Calculated properties

Zr5SnSb2 (C2/c), neutral H interstitial, 32-atom cell, from the pure elements; PBEsol; energy of formation -0.18 eV
Ta2NbWS8 (P-6m2), neutral S vacancy (site 3 of 4), 36-atom cell, from the pure elements; PET-MAD-S 1.6 (machine-learned potential) (remark: doubtful: it includes the strain energy of another functional's geometry); energy of formation 3.47 eV
scandium tin oxide Sc3SnO (#221), neutral oxygen-site vacancy, 35-atom cell, from the pure elements; LDA (remark: doubtful: it includes the strain energy of another functional's geometry); energy of formation 6.48 eV
Hf3RhCo2Al3 (P31m), neutral Al-on-Co antisite, 27-atom cell, from the pure elements; PET-OMat-S (machine-learned potential); energy of formation 0.53 eV
NpSbSe (#129), neutral antimony-site vacancy, 24-atom cell, from the pure elements; SevenNet-0 (machine-learned potential); energy of formation 0.52 eV
ordered Hf0.8Zr0.2Se1.6Te0.4, neutral selenium-site vacancy (site 8 of 8) in a sheet, 30-atom cell, from the pure elements; r2SCAN (remark: doubtful: it includes the strain energy of another functional's geometry); energy of formation 3.72 eV
ordered InAs0.375Sb0.625 (#160), neutral antimony-site vacancy (site 4 of 5), 48-atom cell, from the pure elements; LDA (remark: doubtful: it includes the strain energy of another functional's geometry); energy of formation 2.45 eV
In2B2PAs3 (#8), neutral arsenic-site vacancy (next to 2 B), 32-atom cell, from the pure elements; vdW-DF3-opt1 (remark: doubtful: it includes the strain energy of another functional's geometry); energy of formation 0.79 eV
intermetallic Ti3Ru2 (#123), neutral titanium-on-ruthenium antisite (site 2 of 2), 40-atom cell, Ru-rich; BEEF-vdW (remark: doubtful: it includes the strain energy of another functional's geometry); energy of formation 3.04 eV
strontium gold nitride Sr4Au2N (#139), neutral nitrogen-site vacancy, 35-atom cell, from the pure elements; PET-OMat-S (machine-learned potential); energy of formation 1.21 eV
ordered TaMoSe2.5Te1.5 (#156), neutral tantalum-on-molybdenum antisite (next to 6 Se), 36-atom cell, from the pure elements; r2SCAN (remark: doubtful: it includes the strain energy of another functional's geometry); energy of formation -0.74 eV
intermetallic MgNi6Ga8 (#148), neutral nickel-on-gallium antisite (11-fold site), 30-atom cell, from the pure elements; PET-OMat-S (machine-learned potential); energy of formation 1.01 eV